Q: What does PBE give for Sr2HgB2O6 [R-3m] (-3% biaxial strain in the (0001) plane, other dimensions held) (remark: doubtful)?
A: The directional harmonic mean hole mass ⟨1/mh*⟩⁻¹ is 1.236 m₀.

Q: What does GLLB-SC give for VAsO5 [P-1] ((001) biaxial strain, ε = +1%) (remark: doubtful)?
A: The directional harmonic mean hole mass ⟨1/mh*⟩⁻¹ is 7.816 m₀.

Task: estimate the TPSS result for Zr2SrBaO6 [Fm-3m] (at a pressure of 16 GPa).
Answer: directional harmonic mean hole mass ⟨1/mh*⟩⁻¹ 1.169 m₀

Q: What does PBE+D3(BJ) give for Mg2GeSiN4 [P2_1]?
A: The directional harmonic mean hole mass ⟨1/mh*⟩⁻¹ is 1.564 m₀.